Computed values

compound	case	method	remark	ΔE‡ from the separately adsorbed reactants [eV]
surface reaction MoF<sub>6</sub>(ads) + H(ads) → MoF<sub>5</sub>(ads) + HF(ads) on Mo(321) bearing 10.8 preadsorbed H per nm²	A = 1.11 nm²	RPBE//rev-vdW-DF2	an adsorbed state may be short-lived; a ligand has nearly left the adsorbed molecule; the barrier may be too low, as DFT didn't follow the whole path; only an estimate, as no saddle converged	1.53
the reaction cyclo[CCH(O)CHCHCH]* + O* → cyclo[CCCH(O)CHCH]* + OH* on Ru(10-15)	-	rev-vdW-DF2	this method missed its lab check	1.54
the reaction Rh(acac)(cod)* + O* → Rh(cod)* + CH3C(O)2CHC(CH3)O* on Rh(211)	acac: acetylacetonate, cod: 1,5-cyclooctadiene	r²SCAN+rVV10//rev-vdW-DF2	the same calculation in rev-vdW-DF2 missed its lab check; a lower path, on which other bonds change too, may exist; only an estimate, as no saddle converged; the slab's lower magnetic state isn't used	1.73